Simulation summary

SrCaH4 (space group Pmc21), (010) surface, 13.9 Å film by DFT-LDA → ionization potential 4.05 eV
GeSiO4 (space group #20), neutral F_i, supercell size: 24 atoms, reference: pure elements by GGA-PBEsol (remark: doubtful: it includes the strain energy of another functional's geometry) → defect formation energy 0.27 eV
TaNbAsP (space group #44) by SevenNet-l3i5 (machine-learned potential) → volume 17.0 Å³ per atom
HfTiGe2Si2(110) surface (space group #22), 6.6 Å slab by PET-MAD-S 1.6 (machine-learned potential) → surface energy 1.60 J/m²
GeBi2Te4, Pb_Bi in a sheet, in-plane εxx = εyy = +1%, 1/8 substitution by GGA-PBEsol → lattice constant a 4.336 Å, height between the outermost atoms 10.83 Å, mean distance from the doped site to its 6 nearest neighbours 3.175 Å, change in area per atom 0.000 %
1T-SnS2 by GGA-PBE (remark: doubtful: it includes the strain energy of another functional's geometry) → energy of formation -0.35 eV per atom [experimental value: formation enthalpy -153.6 kJ/mol (298 K)]
TaNb3P4 (space group Cm), Mo substituting for Nb (site 1 of 3), 11.1% Mo by GGA-PBEsol → lattice constant a 11.72 Å, lattice constant b 3.315 Å, lattice constant c 6.609 Å, mean distance from the doped site to its 6 nearest neighbours 2.490 Å, change in volume per atom -0.905 %
ThRu3B2 (space group P6/mmm), neutral Th vacancy, 36-atom cell, from the pure elements by PET-OMat-S (machine-learned potential) → defect formation energy 2.58 eV
MgZnSSe(11-20) surface (space group #156), 4.0 Å slab by PBE0@PBE → ionization potential 7.53 eV
beta-InSe (space group P63/mmc) by PBE+D3(BJ) → lowest optical phonon at the zone centre (negative if imaginary) 17.96 cm⁻¹
Li3Sb (space group Fm-3m), Pb substituting for Li (next to 8 Li), 4.17% Pb by GGA-PBE → lattice constant a 6.653 Å, mean distance from the doped site to its 8 nearest neighbours 2.919 Å, change in volume per atom 4.492 %
GaAl3O6 (space group #8), neutral Vac_Al (site 3 of 3), simulation box of 30 atoms by GGA-PBE → net spin moment of the cell 2.998 μB, largest spin moment on one atom 0.488 μB
thortveitite-type Zn2V2O7(110) surface, 5.0 Å slab by GGA-PBEsol → electron affinity 5.26 eV
ScTiBiAlO6 (space group R3) by optB86b-vdW+U → net moment 0.09 μB per atom
hexagonal TaSi2(0001) surface, 10.9 Å slab by GGA-PBE (remark: doubtful: it includes the strain energy of another functional's geometry) → surface energy 2.38 J/m²
Ni3S2, (10-11)-oriented film, thickness of about 12 Å, with substitution of the outermost Ni by Mg by GGA-PBE → calculated band gap 0.00 eV
BaBiO2Cl(100) surface (space group #63), 5.8 Å slab by GGA-PBE → ionization potential 6.07 eV
Au(111) surface (space group #225), 16.5 Å slab by SevenNet-0 (machine-learned potential) → surface energy 0.71 J/m² [experimental value: Au (Fm-3m): mean surface energy 1.4 J/m² (solid-vapor)]
HfTiMo2Si4(100) surface (space group #12), 12.5 Å slab by r²SCAN → mean distance to the nearest neighbour 2.477 Å, distance between the film's outermost nuclei 11.17 Å, shortest distance between two atoms 2.358 Å
ZrGe3Si2N8 (space group R-3m), Se substituting for N (next to 1 Si), 1 in 16 by GGA-PBEsol → substitution energy 3.65 eV
Be2CdZnTe4 (space group #8) by GGA-PBEsol → lattice constant a 13.87 Å, lattice constant b 4.169 Å, lattice constant c 7.331 Å, density 5.610 g/cm³, mean distance to the nearest neighbour 2.499 Å, β of the conventional cell 99.44 °
InGaAl2S6 (space group #146) by GGA-PBE → energy of formation -0.77 eV per atom
rutile SnO2 (space group P42/mnm), (100) surface, 14.5 Å film by GGA-PBE → calculated smallest direct gap 1.196 eV [experimental value: SnO2 (P42/mnm): band gap 3.5 eV (n-type electrode)]
BaCd2Sb2 (space group #164) by GGA-PBE → energy of formation -0.55 eV per atom